Simulation summary

| formula | symmetry | system | theory | remark | result |
|---|---|---|---|---|---|
| IrAg2CuAl4 | P3m1 | +1.6% uniaxial strain parallel to [11-20] | r²SCAN | without LO-TO splitting | top zone-centre optical mode 376 cm⁻¹ |
| NiAlGe | F-43m | - | GGA-PBEsol | - | DOS near E_F (about ±0.2 eV) 0.340 states/eV per atom; average Fermi velocity 8.987 10⁵ m/s |
| ZnSn4Se5 | I4 | - | PET-MAD-S 1.6 (machine-learned potential) | - | E_f -0.4 eV atom⁻¹ |
| Ba2SeH2 | I4/mmm | - | WC | - | conduction-band effective mass 0.44 m_e |
| Zn3CdO2S2 | C2 | +3% (001) biaxial strain | GW (G0W0@HSE06) | - | calculated bandgap energy 2.4 eV |
| Y2ZnGeN4 | I-4 | - | PET-OMAD-S (machine-learned potential) | - | volume 14 Å³ per atom |
| ordered CaSe0.5Te0.5 | P-6m2 | - | PBE0+SOC | - | calculated bandgap energy 3.8 eV |
| FeAlO4 | P21/c | same cell size and shape as RuAlO4 | GGA-PBEsol | - | DOS near E_F (about ±0.4 eV) 0.330 states/eV per atom; spin polarisation in the vicinity of the Fermi level -30.04 %; maximum spin magnetic moment on a single atom 2.088 Bohr magnetons |
| rhombohedral Bi2Se3 | R-3m | -4.5% uniaxial strain parallel to [0001] | PET-OMAD-S+D3(BJ) (machine-learned potential) | - | E_strained − E_unstrained 6.014 meV atom⁻¹; uniaxial stress (+ tensile, − compressive) -1.494 GPa |
| W2NbMo5 | C2/m | - | OFR2 | - | volume 16 Å³ per atom |
| CaGa3Al | I4mm | at 2 GPa | GGA-PBEsol | - | volume 19 Å³ per atom |
| HgZn4STe4 | R3m | +1% uniaxial strain parallel to [1-100] | r2SCAN50+SOC | - | calculated bandgap energy 2.7 eV |
| VF3 | Pm-3m | - | OFR2 | - | magnetic moment 0.5 μB/atom |
| LaHfAs2 | R-3m | - | r²SCAN | - | ρ(300 K) 22 μΩ·cm |
| PtAu3 | C2/m | -2.4% biaxial strain in the (001) plane | SevenNet-l3i5 (machine-learned potential) | - | frequency of the lowest Γ-point optical mode (negative values denote imaginary frequencies) 54.65 cm⁻¹ |
| HfZr3N4Se2 | Cm | - | PET-OMat-S (machine-learned potential) | - | Hill-averaged shear modulus G_H 81.29 GPa; Young's modulus E in the Hill approximation 204.9 GPa; maximum zone-centre phonon frequency ω_max of the modelled cell 649.8 cm⁻¹; E_mix (ref. Hf2N2Se and Zr2N2Se, both P-3m1) 0.300 meV atom⁻¹; Poisson's ratio (Voigt–Reuss–Hill average) 0.261; polycrystalline longitudinal elastic wave velocity v_l 5.910 km/s |
| zinc-blende BP | F-43m | +2% uniaxial strain parallel to [110] | r2SCAN+D3(BJ)-ATM | - | E_strained − E_unstrained 5.627 meV atom⁻¹; uniaxial stress (+ tensile, − compressive) 7.668 GPa |
| AuPS2 | Pm | - | rev-vdW-DF2 | - | volume 22 Å³ per atom |
| Sn3Ge4C | P3m1 | +1% uniaxial strain parallel to [0001] | r²SCAN | - | E_strained − E_unstrained 1.121 meV atom⁻¹; uniaxial stress (+ tensile, − compressive) 1.499 GPa |
| ScV5 | Cmmm | - | r²SCAN | - | frequency of the lowest Γ-point optical mode (negative values denote imaginary frequencies) 95.68 cm⁻¹ |
| SrBi2Sc2O7 | R32 | - | AM05 | doubtful: it includes the strain energy of another functional's geometry | E_f -2.3 eV atom⁻¹ |
| LiCuSc2S4 | I-42m | - | SevenNet-0 (machine-learned potential) | - | frequency of the lowest Γ-point optical mode (negative values denote imaginary frequencies) 73.01 cm⁻¹ |
| H4NiO2Br2 | C2/m | - | PBEsol+U | - | magnetic moment 0.2 μB/atom |
| Ir2Zn3 | R-3m | - | vdW-DF-C09 | - | DOS near E_F (about ±0.2 eV) 0.870 states/eV per atom |